Calculated properties

We ran transition-state theory with Eckart tunneling on PBE0-D3(BJ)//ωB97X-D3(BJ) on the gas-phase protolysis of the iridium amidinate Ir(Me-amd)(CO)₂ by HCOOH to give Ir(HCOO)(CO)₂ + HMe-amd (HMe-amd: N,N'-dimethylacetamidine, Me-amd: N,N'-dimethylacetamidinate) (remark: the same calculation in ωB97M-V missed its lab check on rates) and found that its log10 of the high-pressure-limit rate constant (cm³ molecule⁻¹ s⁻¹) at 100 °C is -19.1, its log10 of the high-pressure-limit rate constant (cm³ molecule⁻¹ s⁻¹) at 200 °C is -18.4, its log10 of the high-pressure-limit rate constant (cm³ molecule⁻¹ s⁻¹) at 300 °C is -17.8 and its log10 of the high-pressure-limit rate constant (cm³ molecule⁻¹ s⁻¹) at 400 °C is -17.4. When Ti_Si in an amorphous HfO₂/amorphous SiO₂ stack between TiN(001) electrodes with 1.7 excess O per nm² (2.8 Å from the electrode's outer plane at interface 2 (with the amorphous SiO2), at a site bonded to 4 O, 8.6×10¹³ per cm²) is calculated with DFT (PBEsol) (remark: one site in one model; only its sign was checked against measurements), the change in the barrier to electrons at the gate electrode (positive when the effective work function goes up) is 0.09 eV. When the recoil ejection of Si(OH)2 from the surface of (0001) surface of α-quartz SiO₂, originally bare and siloxane-terminated, then dosed with 4.9 HF per nm² (kick along the outward normal to the group Si(OH)2 as a whole, which has 2 Si-O bonds to the surface and whose Si lies 1.32 Å below the highest atom, 1.44 nm² cell at 0 K, one trajectory after a recoil of 19.47 eV, the departing fragment being the kicked atoms with any ligands that hung on them, less any that have broken away) is calculated with r²SCAN molecular dynamics, the peak restoring force F_max on the ejecting fragment is 8.92 eV/Å and the rise of the departing fragment at the greatest force is 0.85 angstrom. We ran DFT (r2SCAN) on Ca on Hf's site next to Ta on Hf's site in monoclinic HfO2 (space group P21/c) (in its lowest form at each charge) (remark: the pair may not be bound; the supercell may bias an open shell's anisotropy; not checked against measurements) and found that its lowest principal value of the elastic dipole tensor for q = -3, EF = E_VBM (positive = expansive) is 8.3 eV, its P2 (principal elastic dipole components ordered P1 ≤ P2 ≤ P3, positive = expansive), q = -3, EF = E_VBM is 10.5 eV and its largest elastic dipole eigenvalue at charge -3, Fermi energy at the valence-band maximum (positive if the lattice expands) is 22.9 eV. When the etch step (*N)2(*NH)Si(NH2) + HF(g) + H2O(g) → (*N)(*NH)SiF(NH2) + *NH + H2O(g) (HF breaking the Si-N back bond (to *N), with H2O as the proton's relay) on (0001) surface of β-Si₃N₄ with 6.0 NH₂ nm⁻² and 6.0 NH nm⁻² (1.50 nm² cell) is calculated with r²SCAN+rVV10, the zero-point correction to the activation barrier from the adsorbed state is 0.05 eV, the ΔZPE of the transition state relative to the separated reactants is 0.23 eV, the zero-point-energy correction to the reactant co-adsorption energy before reaction is 0.18 eV and the zero-point energy correction to the reaction energy, from separated reactants to separated products is 0.16 eV. We ran r²SCAN+rVV10//rev-vdW-DF2 on CH₃OH on Ir(211) in the presence of preadsorbed acac (1.6 ligands/nm²) (1.82 nm² cell, acac: acetylacetonate) (remark: the same calculation in rev-vdW-DF2 missed its lab check on clean surfaces; the layer has a lower arrangement that the search missed; the search may have missed a lower arrangement of the layer) and found that its adsorption energy E_ads (negative = bound) is -1.30 eV. We ran r²SCAN on HSE06 geometries on the O–Mg complex (O_{C}–Mg_{Si}) in 4H-carborundum (space group P6₃mc, hexagonal) (4H polytype, charge +1, spin 1/2, on the hexagonal site of C and the quasi-cubic site of Si, about C1 symmetry, nucleus: C with 3 Si at 1.85 to 1.86 Å and 1 Mg at 2.16 Å, with the most spin) (remark: in a test radical the isotropic part was over 25% off the all-electron value) and found that its ¹³C Fermi contact term a is 66.8 MHz and its dipolar ¹³C hyperfine coupling constant T (A∥ = a_iso + 2T) is 44.2 MHz. We ran DFT (PBEsol) on indium- and vanadium-doped TiO₂ anatase (1 In and 1 V in place of titanium in 16 formula units) (lowest arrangement found, stress-free, space group P1, the ideal anatase cell's axes a ≤ b) (remark: the same calculation in r2SCAN+rVV10 missed its lab check; the cell is polar, so this may be a frozen ferroelectric's response) and found that its soft-mode frequency along the a axis is 34 cm⁻¹, its ω_soft (E ∥ b) is 229 cm⁻¹, its soft-mode frequency (E ∥ c) is 306 cm⁻¹, its relative weight of the soft mode in the phonon part of the permittivity (E ∥ a) is 0.65, its fractional soft-mode contribution to ε_ion along b is 0.10 and its proportion of the ionic dielectric response along c arising from the soft phonon is 0.17. We ran transition-state theory with Eckart tunneling on r²SCAN-D4//ωB97X-D3(BJ) on the gas-phase abstraction V(N(CH3)2)4 + CH3 → V(CH3NCH2)(N(CH3)2)3 + CH4 (remark: not checked against measurements) and found that its log10 of the high-pressure-limit rate constant (cm³ molecule⁻¹ s⁻¹) at 100 °C is -14.2, its log10 of the high-pressure-limit rate constant (cm³ molecule⁻¹ s⁻¹) at 200 °C is -13.9, its log10 of the high-pressure-limit rate constant (cm³ molecule⁻¹ s⁻¹) at 300 °C is -13.7 and its log10 of the high-pressure-limit rate constant (cm³ molecule⁻¹ s⁻¹) at 400 °C is -13.5. We ran DD-PBE0 on r²SCAN+rVV10 geometries on perovskite BaTiO₃ with 6 Ba replaced by Sr and 6 Ti by Zr in a supercell of 8 formula units (one quasi-random cell, stress-free, space group Cc) (remark: not checked against measurements) and found that its calculated bandgap is 4.79 eV. We ran DFT (PBEsol) on the band of the antisymmetric C-H stretch of CH2 bonded to C and Ru (2 modes per cell) at the reacting site after the step Ru(dmbd)(CO)3 → Ru(dmbd)(CO)2* + CO* (dmbd = 2,3-dimethylbutadiene) on uncovered (110) face of molybdenum (1.1 nm² cell) (remark: such values missed their lab check in r2SCAN+rVV10; the product may have lower forms) and found that its harmonic vibrational frequency (intensity-weighted average) is 3111 cm⁻¹. We ran RPBE at r²SCAN's lattice on the Si–Nb complex (Si_{Zr}–Nb_{Zr}) in baddeleyite (zirconium oxide) (charge 0, C1 symmetry) and found that its average distance between the defect Si atom and 3 neighboring O atoms is 1.673 angstrom. When the (597) surface of CoSi2 (fluorite structure, unreconstructed, terrace ending in a whole Si-Co-Si layer, vicinal to (111), second lowest-energy edge termination in PBEsol at midway chemical potentials, whose least coordinated atom is Si with 5 neighbours, stoichiometric) is calculated with r²SCAN+rVV10 on rescaled PBEsol geometries (remark: not checked against measurements), the surface formation energy is 2.24 J m⁻². When an N atom (in NH3, which has no bond to the surface; bonded to 3 H; accepting an H bond from N, donating an H bond to N) of reacted NH2 (turned into NH3 (with H from the slab, with no bond to the surface)) on TiN(111) with NH adsorbed at 100% of the lattice positions that the next N atoms would occupy (coverage 1.08 per nm²) is calculated with r²SCAN on r²SCAN+rVV10 geometries (remark: an idealized termination; other products may be lower), the initial-state Bader charge of N (no core hole) is -1.26 e. We ran DFT (PBEsol) on wz-AlN alloyed with P at an anion fraction of 8.33% (stress-free, Al48P4N44 cell, lowest unconstrained path found for polarization reversal in 48 formula units) (remark: not checked against measurements) and found that its polarization switching barrier is 83.8 meV per formula unit. We ran r²SCAN+rVV10//rev-vdW-DF2 on the reaction TaH2(NH3)Cp2* → TaH(NH3)Cp2* + H* on N-terminated ε-TaN(10-11) (remark: this method puts whole depositions too far uphill; an adsorbate's ring lies on the surface, and has nearly left its metal) and found that its reaction energy E_rxn, non-interacting separate adsorbates is -0.60 eV.